DFT results

When the cesium uranium niobium oxide CsUNbO6 (space group P21/c) is calculated with r2SCAN shifted to the HSE06 gap with spin–orbit coupling, the refractive index at long wavelengths is 1.83, the electronic permittivity is 3.36, the refractive index at 589 nm is 1.87, the birefringence at long wavelengths is 0.082, the birefringence at 589 nm is 0.070 and the Abbe number is 29. We ran r2SCAN+U+rVV10 shifted to the HSE06 gap on the sodium indium vanadium chloride Na3In3VCl8 (space group R-3m) and found that its refractive index at long wavelengths is 1.91, its electronic permittivity is 3.65, its refractive index at 589 nm is 1.99, its birefringence at long wavelengths is 0.039, its birefringence at 589 nm is 0.020 and its onset of direct absorption at 1 per μm is 2.86 eV. We ran r2SCAN shifted to the HSE06 gap on the bismuth copper nickel selenide BiCuNiSe3 (space group P212121) and found that its refractive index at long wavelengths is 4.30, its electronic permittivity is 18.5, its refractive index at 589 nm is 4.51, its birefringence at long wavelengths is 0.259, its birefringence at 589 nm is 0.486 and its onset of direct absorption at 1 per μm is 1.22 eV. We ran r2SCAN+rVV10 shifted to the HSE06 gap on the lanthanum platinum bromide La4PtBr5 (space group P-1) and found that its refractive index at long wavelengths is 4.61, its electronic permittivity is 21.2, its refractive index at 589 nm is 1.62, its birefringence at long wavelengths is 3.273, its birefringence at 589 nm is 0.330 and its onset of direct absorption at 1 per μm is 0.42 eV. We ran r2SCAN shifted to the HSE06 gap on Sr2Zn2O2TeSe (space group P3m1) and found that its refractive index at long wavelengths is 2.26, its electronic permittivity is 5.10, its refractive index at 589 nm is 2.38, its birefringence at long wavelengths is 0.180, its birefringence at 589 nm is 0.239 and its onset of direct absorption at 1 per μm is 3.22 eV. When C32H22As2N4O2 (space group P-1) is calculated with r2SCAN+rVV10 shifted to the HSE06 gap, the refractive index at long wavelengths is 1.85, the electronic permittivity is 3.43, the refractive index at 589 nm is 1.91, the birefringence at long wavelengths is 0.334, the birefringence at 589 nm is 0.378 and the Abbe number is 21. We ran r2SCAN shifted to the HSE06 gap on CsBiO3 (space group R-3) and found that its refractive index at long wavelengths is 1.98, its electronic permittivity is 3.92, its refractive index at 589 nm is 2.10, its birefringence at long wavelengths is 0.054, its birefringence at 589 nm is 0.085 and its onset of direct absorption at 1 per μm is 2.70 eV. When C2H9AsN4O4S (space group P-1) is calculated with r2SCAN+rVV10 shifted to the HSE06 gap, the refractive index at long wavelengths is 1.70, the electronic permittivity is 2.90, the refractive index at 589 nm is 1.74, the birefringence at long wavelengths is 0.253, the birefringence at 589 nm is 0.283 and the Abbe number is 29. When YOI (space group P4/nmm) is calculated with r2SCAN+rVV10 shifted to the HSE06 gap, the refractive index at long wavelengths is 2.12, the electronic permittivity is 4.51, the refractive index at 589 nm is 2.18, the birefringence at long wavelengths is 0.119, the birefringence at 589 nm is 0.134 and the Abbe number is 26. We ran r2SCAN shifted to the HSE06 gap with spin–orbit coupling on CsAuPo (space group Pmma) and found that its refractive index at long wavelengths is 2.78, its electronic permittivity is 7.73, its refractive index at 589 nm is 3.60, its birefringence at long wavelengths is 0.950, its birefringence at 589 nm is 2.130 and its onset of direct absorption at 1 per μm is 1.34 eV. When Li2CeSe2S (space group Cmmm) is calculated with r2SCAN shifted to the HSE06 gap, the refractive index at long wavelengths is 2.59, the electronic permittivity is 6.71, the refractive index at 589 nm is 3.13, the birefringence at long wavelengths is 0.163, the birefringence at 589 nm is 1.140 and the onset of direct absorption at 1 per μm is 1.75 eV. We ran r2SCAN+rVV10 shifted to the HSE06 gap on the rubidium lanthanum neptunium selenide Rb2LaNpSe4 (space group P2/m) and found that its refractive index at long wavelengths is 2.30, its electronic permittivity is 5.27, its refractive index at 589 nm is 2.50, its birefringence at long wavelengths is 0.252, its birefringence at 589 nm is 0.401 and its onset of direct absorption at 1 per μm is 1.78 eV. When metavariscite (AlPO4·2H2O) is calculated with r2SCAN shifted to the HSE06 gap, the refractive index at long wavelengths is 1.55, the electronic permittivity is 2.40, the refractive index at 589 nm is 1.56, the birefringence at long wavelengths is 0.032, the birefringence at 589 nm is 0.032 and the Abbe number is 96. In the lab, it shows a refractive index of 1.551 (metavariscite, at 589 nm, least principal value). In the lab, AlPO4(H2O)2 (variscite, Pbca) shows a size of the birefringence of 0.031 (at 589 nm). When TlAgMgF6 (space group P42nm) is calculated with r2SCAN shifted to the HSE06 gap, the refractive index at long wavelengths is 1.61, the electronic permittivity is 2.60, the refractive index at 589 nm is 1.67, the birefringence at long wavelengths is 0.023, the birefringence at 589 nm is 0.018 and the onset of direct absorption at 1 per μm is 2.60 eV. We ran r2SCAN shifted to the HSE06 gap on Ag2In2SiS6 (space group Cc) and found that its refractive index at long wavelengths is 2.39, its electronic permittivity is 5.69, its refractive index at 589 nm is 2.55, its birefringence at long wavelengths is 0.033, its birefringence at 589 nm is 0.040 and its onset of direct absorption at 1 per μm is 2.40 eV. When SiO2 (space group C222) is calculated with r2SCAN shifted to the HSE06 gap, the refractive index at long wavelengths is 1.40, the electronic permittivity is 1.95, the refractive index at 589 nm is 1.40, the birefringence at long wavelengths is 0.001, the birefringence at 589 nm is 0.001 and the Abbe number is 88. As measured, SiO2 (amorphous) has a refractive index of 1.458 (fibre core). As measured, SiO2 (phase not stated) has an electronic permittivity of 2.37. As measured, SiO2 (quartz, P3121) has a size of the birefringence of 0.0091 (single crystal, at 600 nm). We ran r2SCAN shifted to the HSE06 gap on tetragonal perovskite BaTiO3 and found that its refractive index at long wavelengths is 2.23, its electronic permittivity is 4.98, its refractive index at 589 nm is 2.31, its birefringence at long wavelengths is 0.051, its birefringence at 589 nm is 0.074 and its Abbe number is 20. As measured, it has a refractive index of 2.365 (at 546 nm), an electronic permittivity of 5.76 (square of refractive index) and a size of the birefringence of 0.064 (single crystal, at 600 nm). When LiAc(SO4)2 (space group P-3m1) is calculated with r2SCAN shifted to the HSE06 gap, the refractive index at long wavelengths is 1.64, the electronic permittivity is 2.70, the refractive index at 589 nm is 1.65, the birefringence at long wavelengths is 0.013, the birefringence at 589 nm is 0.014 and the Abbe number is 77. We ran r2SCAN+rVV10 shifted to the HSE06 gap on Sr2P2S6·10H2O (space group P-1) and found that its refractive index at long wavelengths is 1.85, its electronic permittivity is 3.43, its refractive index at 589 nm is 1.90, its birefringence at long wavelengths is 0.066, its birefringence at 589 nm is 0.070 and its Abbe number is 27. We ran r2SCAN shifted to the HSE06 gap on the lead zirconium oxide PbZrO4 (space group I41md) and found that its refractive index at long wavelengths is 2.21, its electronic permittivity is 4.87, its refractive index at 589 nm is 2.31, its birefringence at long wavelengths is 0.121, its birefringence at 589 nm is 0.118 and its onset of direct absorption at 1 per μm is 2.90 eV. We ran r2SCAN shifted to the HSE06 gap on AgC3O5N5 (space group P21/c) and found that its refractive index at long wavelengths is 1.93, its electronic permittivity is 3.72, its refractive index at 589 nm is 2.04, its birefringence at long wavelengths is 0.236, its birefringence at 589 nm is 0.304 and its onset of direct absorption at 1 per μm is 2.77 eV. When the lanthanum magnesium aluminum selenide La3MgAlSe7 (space group P63) is calculated with r2SCAN+rVV10 shifted to the HSE06 gap, the refractive index at long wavelengths is 2.60, the electronic permittivity is 6.78, the refractive index at 589 nm is 2.79, the birefringence at long wavelengths is 0.030, the birefringence at 589 nm is 0.031 and the Abbe number is 11. When the yttrium silver uranium sulfide Y2Ag2US6 (space group C2/m) is calculated with r2SCAN shifted to the HSE06 gap, the refractive index at long wavelengths is 2.30, the electronic permittivity is 5.28, the refractive index at 589 nm is 2.40, the birefringence at long wavelengths is 0.109, the birefringence at 589 nm is 0.135 and the onset of direct absorption at 1 per μm is 2.74 eV. We ran r2SCAN+rVV10 shifted to the HSE06 gap on the calcium magnesium chloride CaMgCl4 (space group P2/m) and found that its refractive index at long wavelengths is 1.69, its electronic permittivity is 2.85, its refractive index at 589 nm is 1.71, its birefringence at long wavelengths is 0.038, its birefringence at 589 nm is 0.041 and its Abbe number is 49.